At the harmonic transition-state theory on optB88-vdW//rev-vdW-DF2 level, the reaction Si2* → 2 Si* on Si-terminated tetragonal WSi2(112) (remark: the same calculation in rev-vdW-DF2 missed its lab check on barriers; the saddle has no imaginary mode on a rigid slab; the surface itself rearranges) shows a lg(k_rev/s⁻¹) at 300 °C, site-normalised, unit coverages of 12.5.

According to harmonic transition-state theory on rev-vdW-DF2, AlH(CH₃)₂* + TaCl₅* -> AlH(CH₃)₂Cl* + TaCl₄* on Al-terminated Al₃Ta (110) (remark: this method missed its lab check on barriers; the program warned about an electronic state) has a lg(k_rev/s⁻¹) at 300 °C, site-normalised, unit coverages of -0.2.

At the harmonic transition-state theory on r2SCAN+rVV10//rev-vdW-DF2 level, MoO₂(C₂H₅)I(ads) → MoO₂I(ads) + C₂H₅(ads) on Mo(110) (remark: the same calculation in rev-vdW-DF2 missed its lab check on barriers; a bond is so stretched that an adsorbate may be little more than its pieces) shows a lg(k_rev/s⁻¹) at 300 °C, site-normalised, unit coverages of 4.1.

At the harmonic transition-state theory on r2SCAN+rVV10//rev-vdW-DF2 level, CO(a) → C(a) + O(a) over the Al/Sc-terminated Al₃Sc(111) facet (remark: the same calculation in rev-vdW-DF2 missed its lab check on barriers; an adsorbed atom has sunk below the surface; no saddle, as the path falls straight to the products) shows a lg(k_rev/s⁻¹) at 300 °C, site-normalised, unit coverages of -12.7.

At the harmonic transition-state theory on RPBE//rev-vdW-DF2 level, SiH₃(ads) → SiH₂(ads) + H(ads) on Ti₅Si₃(0001) with mixed Si/Ti termination (remark: its magnetic state may differ from rev-vdW-DF2's; the program warned about an electronic state) shows a lg(k_rev/s⁻¹) at 300 °C, site-normalised, unit coverages of 2.3.

According to harmonic transition-state theory on rev-vdW-DF2, cyclo[CH(SiI₃)CHCHCHCH]_ads → cyclo[CH(SiI₂)CHCHCHCH]_ads + I_ads at the Co/Si-terminated CoSi(100) surface (remark: this method missed its lab check on barriers; a bond is so stretched that an adsorbate may be little more than its pieces; the barrier may be too low, as DFT didn't follow the whole path) has a lg(k_rev/s⁻¹) at 300 °C, site-normalised, unit coverages of -6.4.

At the harmonic transition-state theory on RPBE//rev-vdW-DF2 level, the reaction Mo(NH)Br3* → MoNBr3* + H* on Mo/N-terminated β-Mo2N(001) shows a lg(k_rev/s⁻¹) at 300 °C, site-normalised, unit coverages of 3.0.

At the harmonic transition-state theory on RPBE//rev-vdW-DF2 level, CH₃CHO(ads) → CH₂CHO(ads) + H(ads) on the Cu(111) surface shows a lg(k_rev/s⁻¹) at 300 °C, site-normalised, unit coverages of 7.2 and a common logarithm of the reaction probability per molecule striking the surface from the gas at 300 °C of -17.4.

At the harmonic transition-state theory on RPBE//rev-vdW-DF2 level, the reaction tmeda* → CH3N(CH2)CH2CH2N(CH3)CH3* + H* on Al/Ni-terminated NiAl(110) (tmeda: tetramethylethylenediamine) shows a lg(k_rev/s⁻¹) at 300 °C, site-normalised, unit coverages of 5.8 and a common logarithm of the reaction probability per molecule striking the surface from the gas at 300 °C of -19.8.

According to harmonic transition-state theory on optB88-vdW//rev-vdW-DF2, the reaction CCCC* → CCC* + C* on Ni/Si-terminated NiSi(111) (remark: the same calculation in rev-vdW-DF2 missed its lab check on barriers; the surface itself rearranges; the saddle has no imaginary mode on a rigid slab; the barrier may be too low, as DFT didn't follow the whole path; the barrier may be far too high, as the path may not begin at the reactant's lowest pose) has a lg(k_rev/s⁻¹) at 300 °C, site-normalised, unit coverages of -1.6.

According to harmonic transition-state theory on RPBE//rev-vdW-DF2, the H-transfer step NH₃(ad) + hfac(ad) → NH₂(ad) + hfacH(ad) on the (0001) facet of Ru (Hhfac: hexafluoroacetylacetone (enol), hfac: hexafluoroacetylacetonate) has a lg(k_rev/s⁻¹) at 300 °C, site-normalised, unit coverages of 8.1.

According to harmonic transition-state theory on r2SCAN+rVV10//rev-vdW-DF2, adsorbed NH₃ + adsorbed Cl → adsorbed NH₂ + adsorbed HCl on Al-terminated Al₃Ti(110) (remark: the same calculation in rev-vdW-DF2 missed its lab check on barriers) has a lg(k_rev/s⁻¹) at 300 °C, site-normalised, unit coverages of 7.6.

At the harmonic transition-state theory on r2SCAN+rVV10//rev-vdW-DF2 level, Rh(C₂H₄)₂(ads) → Rh(C₂H₄)(ads) + C₂H₄(ads) on Rh(211) (remark: the same calculation in rev-vdW-DF2 missed its lab check on barriers; the barrier may be too low, as DFT didn't follow the whole path; an earlier saddle may be higher; the slab's lower magnetic state isn't used) shows a lg(k_rev/s⁻¹) at 300 °C, site-normalised, unit coverages of 5.7.

At the harmonic transition-state theory on optB88-vdW//rev-vdW-DF2 level, the reaction Zn(C2H5)Cl* → Zn(C2H5)* + Cl* on Co(0001) (remark: the same calculation in rev-vdW-DF2 missed its lab check on barriers; no saddle, as the path falls straight to the products; a reactant or product has no intact minimum) shows a lg(k_rev/s⁻¹) at 300 °C, site-normalised, unit coverages of 8.6.

At the harmonic transition-state theory on rev-vdW-DF2 level, the reaction AlH(CH3)Cl* → AlHCl* + CH3* on Al/Rh-terminated RhAl(110) (remark: this method missed its lab check on barriers; a bond is so stretched that an adsorbate may be little more than its pieces) shows a lg(k_rev/s⁻¹) at 300 °C, site-normalised, unit coverages of 8.8.

According to harmonic transition-state theory on rev-vdW-DF2, the reaction Cu(CH3)* → Cu* + CH3* on Al-terminated θ-CuAl2(001) (remark: this method missed its lab check on barriers; the surface itself rearranges; the saddle has no imaginary mode on a rigid slab) has a lg(k_rev/s⁻¹) at 300 °C, site-normalised, unit coverages of 8.2.

According to harmonic transition-state theory on r2SCAN+rVV10//rev-vdW-DF2, the reaction Si3H8* + F* → SiH3SiH2SiH2* + HF* on Si-terminated IrSi(011) (axes b < a < c) (remark: the same calculation in rev-vdW-DF2 missed its lab check on barriers; an adsorbate has partly split) has a lg(k_rev/s⁻¹) at 300 °C, site-normalised, unit coverages of -5.5.

According to harmonic transition-state theory on optB88-vdW//rev-vdW-DF2, cleavage of the bond between Al and one CH₃CH(CH₂)CH₃ ligand in Al(CH₃CH(CH₂)CH₃)2(Me-amd)* yielding Al(CH₃CH(CH₂)CH₃)(Me-amd)* and CH₃CH(CH₂)CH₃* on the Al/Co termination of CoAl(110) (Me-amd: N,N'-dimethylacetamidinate) (remark: the same calculation in rev-vdW-DF2 missed its lab check on barriers; the saddle has no imaginary mode on a rigid slab) has a lg(k_rev/s⁻¹) at 300 °C, site-normalised, unit coverages of 2.2 and a common logarithm of the reaction probability per molecule striking the surface from the gas at 300 °C of 0.0.

According to harmonic transition-state theory on r2SCAN+rVV10//rev-vdW-DF2, the reaction Ti(CH₃)Cl₃* + H* → Ti(CH₃)Cl₂* + HCl* on Si-terminated C54-TiSi₂(111) (remark: the same calculation in rev-vdW-DF2 missed its lab check on barriers; a pose that displaces a surface atom is lower) has a lg(k_rev/s⁻¹) at 300 °C, site-normalised, unit coverages of 10.4.

According to harmonic transition-state theory on optB88-vdW//rev-vdW-DF2, the reaction SiI2N(CH3)2* → SiIN(CH3)2* + I* on Si-terminated hexagonal MoSi2(10-11) (remark: the same calculation in rev-vdW-DF2 missed its lab check on barriers; the surface itself rearranges) has a lg(k_rev/s⁻¹) at 300 °C, site-normalised, unit coverages of 5.2.

At the harmonic transition-state theory on rev-vdW-DF2 level, the surface reaction AlI₃* → AlI₂* + I* on the Al-terminated γ-TiAl(110) surface (remark: this method missed its lab check on barriers; it probably has a faster way to split; no saddle was found on the path; a reactant or product has no intact minimum) shows a lg(k_rev/s⁻¹) at 300 °C, site-normalised, unit coverages of 12.6.

At the harmonic transition-state theory on RPBE//rev-vdW-DF2 level, the H-transfer step CH₃OH(ad) + hfac(ad) → CH₃O(ad) + hfacH(ad) on the (111) facet of Ir (Hhfac: hexafluoroacetylacetone (enol), hfac: hexafluoroacetylacetonate) shows a lg(k_rev/s⁻¹) at 300 °C, site-normalised, unit coverages of 13.1.

At the harmonic transition-state theory on r2SCAN+rVV10//rev-vdW-DF2 level, the reaction W((CH3)3CN)2* → W(CH3C(CH2)(CH3)N)((CH3)3CN)* + H* on W(110) (remark: the same calculation in rev-vdW-DF2 missed its lab check on barriers; a ligand is bound by another atom than usual) shows a lg(k_rev/s⁻¹) at 300 °C, site-normalised, unit coverages of -0.5.

According to harmonic transition-state theory on r2SCAN+rVV10//rev-vdW-DF2, the reaction Ti(Cp)* + H* → Ti* + CpH* on Si-terminated TiSi(210) (axes b < c < a) (remark: the same calculation in rev-vdW-DF2 missed its lab check on barriers; only an estimate, as no saddle converged) has a lg(k_rev/s⁻¹) at 300 °C, site-normalised, unit coverages of 8.2.

At the harmonic transition-state theory on optB88-vdW//rev-vdW-DF2 level, SiI₂N(CH₃)₂(a) → SiIN(CH₃)₂(a) + I(a) on the Si-terminated (101̄2) face of TaSi₂ (remark: the same calculation in rev-vdW-DF2 missed its lab check on barriers; the surface itself rearranges) shows a lg(k_rev/s⁻¹) at 300 °C, site-normalised, unit coverages of 4.5.

According to harmonic transition-state theory on RPBE//rev-vdW-DF2, Ir(CH₂CHCH₂)₃(ads) → Ir(CH₂CHCH₂)₂(CH₂CHCH)(ads) + H(ads) on IrAl(110) with mixed Al/Ir termination (remark: the barrier may be too low, as DFT didn't follow the whole path) has a lg(k_rev/s⁻¹) at 300 °C, site-normalised, unit coverages of -2.9 and a common logarithm of the reaction probability per molecule striking the surface from the gas at 300 °C of -11.8.

At the harmonic transition-state theory on rev-vdW-DF2 level, the reaction CH3NH2* → CH3NH* + H* on Si-terminated NbSi2(10-12) (remark: this method missed its lab check on barriers) shows a lg(k_rev/s⁻¹) at 300 °C, site-normalised, unit coverages of -1.9 and a common logarithm of the reaction probability per molecule striking the surface from the gas at 300 °C of -2.1.

At the harmonic transition-state theory on RPBE//rev-vdW-DF2 level, the reaction TiCpCl3* + H* → TiCl3* + CpH* on N/Ti-terminated TiN(100) (remark: the saddle is only one stage's, and another may be higher; DFT didn't follow the whole path) shows a lg(k_rev/s⁻¹) at 300 °C, site-normalised, unit coverages of 11.6.

At the harmonic transition-state theory on RPBE//rev-vdW-DF2 level, the reaction SiH2Cl2* → SiH2Cl* + Cl* on Si-terminated ZrSi2(021) (axes c < a < b) (remark: DFT didn't follow the whole path) shows a lg(k_rev/s⁻¹) at 300 °C, site-normalised, unit coverages of -0.7 and a common logarithm of the reaction probability per molecule striking the surface from the gas at 300 °C of -8.5.

At the harmonic transition-state theory on r2SCAN+rVV10//rev-vdW-DF2 level, CH₃CH* → CH₃* + CH* on Si-terminated PtSi(011) (lattice parameters b < a < c) (remark: the same calculation in rev-vdW-DF2 missed its lab check on barriers; the surface itself rearranges) shows a lg(k_rev/s⁻¹) at 300 °C, site-normalised, unit coverages of -9.2.

At the harmonic transition-state theory on RPBE//rev-vdW-DF2 level, MoF₄(a) → MoF₃(a) + F(a) on the Si-terminated (110) face of Mo₃Si shows a lg(k_rev/s⁻¹) at 300 °C, site-normalised, unit coverages of 6.1.